Calculated properties

| Compound | Space group | lab value | Method | Remark | Bulk-to-shear modulus ratio | Longitudinal elastic wave velocity (v$_l$) [km s⁻¹] | Transverse acoustic velocity [km s⁻¹] | Debye sound velocity v$_D$ [km s⁻¹] | Characteristic Debye temperature Θ [K] | Minimum lattice thermal conductivity [W/m·K] |
|---|---|---|---|---|---|---|---|---|---|---|
| monoclinic Al$_7$Ti$_3$ | C2/m, no. 12 | - | r2SCAN | metallic, and in good metals electrons carry most of the heat | 1.34 | 8.13 | 4.97 | 5.49 | 654 | 1.6 |
| cubic Bi$_{12}$SiO$_{20}$ | I23, no. 197 | longitudinal speed of sound 3.83 km/s (298 K) | r2SCAN | - | 2.04 | 3.40 | 1.85 | 2.06 | 245 | 0.63 |
| orthorhombic InAuMgCa | Amm2, no. 38 | - | r2SCAN | metallic, and in good metals electrons carry most of the heat | 2.44 | 3.61 | 1.86 | 2.08 | 216 | 0.50 |
| KLiS | P63/mmc | - | r2SCAN | - | 1.36 | 5.56 | 3.39 | 3.74 | 393 | 0.86 |
| monoclinic Ti$_2$CuO$_5$ | C2/c, no. 15 | - | r2SCAN | - | 2.44 | 7.49 | 3.86 | 4.32 | 586 | 1.8 |
| tetragonal InIrHfMg | P4mm, no. 99 | - | r2SCAN | - | 1.63 | 3.75 | 2.18 | 2.42 | 271 | 0.64 |
| Sr2Rh4SnBi3 | P-4m2 | - | r2SCAN | metallic, and in good metals electrons carry most of the heat | 3.89 | 3.57 | 1.56 | 1.76 | 183 | 0.45 |
| tetragonal Pd$_8$V | I4/mmm, no. 139 | - | r2SCAN | metallic, and in good metals electrons carry most of the heat | 2.85 | 4.84 | 2.37 | 2.66 | 323 | 0.89 |
| Mg3Ni3PdO8 | R-3m | - | r2SCAN+U | - | 1.67 | 7.36 | 4.24 | 4.71 | 653 | 1.9 |
| La2Sc2Sn2O | I4/mmm | - | r2SCAN | metallic, and in good metals electrons carry most of the heat | 1.68 | 4.74 | 2.73 | 3.03 | 311 | 0.67 |
| Y8IrIn3 | P63mc | - | r2SCAN | metallic, and in good metals electrons carry most of the heat | 1.78 | 4.01 | 2.27 | 2.53 | 248 | 0.52 |
| orthorhombic Sm$_3$SbO$_7$ | Cmcm, no. 63 | - | r2SCAN | - | 1.85 | 6.21 | 3.48 | 3.87 | 478 | 1.3 |